Simulation summary

hybrid DFT (HSE06) gives orthorhombic lanthanum rhodate a calculated direct gap Eg^dir of 2.13 eV and a calculated Eg (with SOC) of 2.12 eV. When it is measured, the band gap is 1.6 eV (perovskite, approximate value) and the band gap is 1.35 eV. r2SCAN+rVV10 predicts that NaYbP2S6 (space group P-1) has a nearest-neighbour P–S distance of 1.98 Å, a nearest-neighbour Yb–S distance of 2.79 Å and a nearest-neighbour Na–S distance of 2.83 Å. r2SCAN shifted to the HSE06 gap predicts that Ba₃O₅C (space group #140) has a direct absorption onset at α = 1 μm⁻¹ of 5.61 eV, a calculated absorption onset relative to the band gap of 0.35 eV, a direct absorption onset at α = 10 μm⁻¹ of 6.02 eV, an absorption coefficient at 589 nm from direct transitions of 0.00 per μm and an ideal solar cell efficiency η (thickness L = 0.5 μm, direct absorption) of 0.0 %. r2SCAN+U predicts that Sr₂CoB₂O₆ (space group #12) has a CBM effective mass of 35.00 m_e. DFT (r2SCAN) predicts that InPd₃Ti (space group #15) has a Ti 3d PDOS at EF (states/eV/Ti atom) of 1.33, a Pd 4d PDOS at EF (states/eV/Pd atom) of 0.21, an In 5s PDOS at EF (states/eV/In atom) of 0.030 and an In 5p PDOS at EF (states/eV/In atom) of 0.39. r2SCAN+rVV10 gives ordered Cs₂AgSb₀.₅P₀.₅ (space group #38) a shear modulus of 6.4 GPa, a modulus of elasticity in tension of 17.4 GPa, a Poisson's ratio ν of 0.35, a volumetric mass density of 4.99 g/cm3, a bulk modulus of 18.8 GPa and a universal anisotropy index (5G_V/GR + KV/KR − 6) of 4.4. DFT (r2SCAN) predicts that NdMnGe (space group P4/nmm) has a shear modulus of 54.2 GPa, a modulus of elasticity in tension of 131 GPa, a Poisson's ratio ν of 0.21, a volumetric mass density of 6.94 g/cm3, a bulk modulus of 76.1 GPa and a universal anisotropy index (5G_V/GR + KV/KR − 6) of 0.10. DFT (r2SCAN) predicts that BaAu2O2 (space group I41/amd) has a calculated direct gap Eg^dir of 1.97 eV and a calculated Eg (with SOC) of 1.54 eV.